First-principles data

ScIn3Ga4N8 [P1] by SCAN => calculated VBM–CBM gap 1.34 eV
CdTl2In2As4Se [R3m] by B3LYP+D3(BJ) => calculated VBM–CBM gap 0.00 eV
ordered Al0.25In0.75Se [P1] by PBE0@PBE => calculated VBM–CBM gap 2.59 eV
K2TiF6 [P-3m1] by r2SCANh => calculated VBM–CBM gap 6.59 eV
InBiSb2Se2Te4 [Pm] by HSE06@PBE => calculated VBM–CBM gap 0.42 eV
InN, (11-20)-oriented surface, 5.3-Å-thick slab by HSE06 => calculated VBM–CBM gap 1.29 eV [expt.: bulk InN (P63mc): band gap 0.7 eV (approximate)]
GeSe2 [P3121] by GW (G₀W₀@PBE) => calculated VBM–CBM gap 1.67 eV [expt.: GeSe2 (amorphous): optical gap 2.2 eV (optical absorption)]
CuPt-ordered In0.5Al0.5P [R3m], (11-20)-oriented surface, 8.1-Å-thick slab by PBE => calculated VBM–CBM gap 1.51 eV [expt.: In0.5Al0.5P (alloy, F-43m): smallest direct gap 2.61 eV (film, 6e+17 carriers per cm³, p-type cladding layer in laser structure, photoreflectance)]
LiInS2 [R3m], (11-20)-oriented surface, 3.8-Å-thick slab by HSE06@PBE => calculated VBM–CBM gap 4.00 eV [expt.: bulk LiInS2 (Pna21): band gap 3.57 eV (298 K)]
HgZnSeTe [P3m1], (11-20)-oriented surface, 8.6-Å-thick slab by vdW-DF-cx => calculated VBM–CBM gap 1.06 eV
Bi2O2S [I4/mmm], (100)-oriented surface, 5.7-Å-thick slab by HSE03 => calculated VBM–CBM gap 0.00 eV
IrCoAl2, (110) film, ~8 Å thick by LDA (VWN) => calculated VBM–CBM gap 0.00 eV
TiSiC2 [P63mc], (10-10)-oriented surface, 8.4-Å-thick slab by LDA => calculated VBM–CBM gap 0.59 eV
Tl3AsSe2S [Cm] by GW (G₀W₀@PBE) => calculated VBM–CBM gap 1.23 eV
GeSiN2O [P21], (100)-oriented surface, 9.6-Å-thick slab by PBE0@PBE => calculated VBM–CBM gap 5.06 eV
antifluorite K2PtCl6, (110)-oriented surface, 13.7-Å-thick slab by BLYP => calculated VBM–CBM gap 1.75 eV